DFT results

Formula & Symmetry & Method & Conduction-band effective mass [m₀] \\
\hline
Ba$_{3}$GeS$_{5}$ & P$\bar{4}$3m, cubic & PBEsol+D3 & 0.66 \\
SrTaNO$_{2}$ & I4cm, tetragonal & mBJ & 0.69 \\